Within r2SCAN+rVV10, the neutral P self-interstitial in In8PAs3Sb4 (R3m) (48-atom cell) is found to have a total spin moment m_s of the cell of 1.014 Bohr magnetons and a largest local magnetic moment (spin contribution) of 0.329 Bohr magnetons.
Within vdW-DF3-opt1, the Ti2ZnAl3 (100) surface (Cmmm) (5.8 Å film) is found to have a near-Fermi-level density of states (DOS, window half-width ≈ 0.2 eV) of 0.827 states/eV per atom.
A (110) slab of CaY2Ru (about 10 Å thick (on the ordered crystal's own axes), with Ba for the outermost Ca) was studied in vdW-DF3-opt1, where its work function equals 2.84 eV.
A neutral Co antisite on the Cr site in InCr4CoSe8 (F-43m) (28-atom cell) was studied in N12, where its near-Fermi-level density of states (DOS, window half-width ≈ 0.4 eV) equals 0.464 states/eV per atom, its spin polarisation near the Fermi level equals 54.66 %, its total spin moment m_s of the cell equals 16.6 Bohr magnetons and its largest local magnetic moment (spin contribution) equals 2.811 Bohr magnetons.
Within r2SCAN+D3(BJ), the Na3VBr6 (100) surface (C2) (13.4 Å film) is found to have an EA of 5.69 eV.
the Ru2PtAl3 (101) surface (P4/mmm) (8.6 Å film) was studied in r2SCAN+SOC (remark: doubtful: it includes the strain energy of another functional's geometry), where its specific surface energy equals 2.59 J m⁻².
A neutral Sn-on-Zr antisite in Hf2Zr2SnS10 (P-1) (30-atom cell, from the pure elements) was studied in optB88-vdW (remark: doubtful: it includes the strain energy of another functional's geometry), where its defect formation energy equals 4.25 eV.
the In2AlNAs2 (11-20) surface (P3m1) (7.9 Å film) was studied in HSE06, where its IP equals 5.46 eV.
Within LDA, Mo5Pt4 (I4/mmm) is found to have a near-Fermi-level density of states (DOS, window half-width ≈ 0.4 eV) of 0.835 states/eV per atom.
Within PBEsol, Sc4ZrTi3Co8 (Pm-3m) is found to have a Voigt–Reuss–Hill shear modulus of 61.92 GPa, a polycrystalline Young's modulus (Hill) of 163.1 GPa, a largest normal-mode wavenumber at the simulation cell's Brillouin-zone center of 326.0 cm⁻¹, a mixing energy relative to ScTiCo2 and ScZrCo2 in the Fm-3m structure of 7.703 meV atom⁻¹, an isotropic Poisson ratio (VRH) of 0.317 and a longitudinal sound speed in the polycrystalline material of 5.913 km/s.
SnGeO4 (Pmmm) was studied in MACE-MPA-0+D3(BJ) (machine-learned potential), where its atomic volume equals 11.1 Å³ per atom.
Within optB88-vdW, K2CdCl4 (C2/m) (remark: doubtful) is found to have a directionally averaged hole effective mass (harmonic mean) of 1.648 m_e.